formula; symmetry; functional; calculated band-gap energy [eV]
BaSr₂Be₂O₃Te₂; R32; HSE; 3.03
CaHfSiO₅; C2/c; HSE; 6.71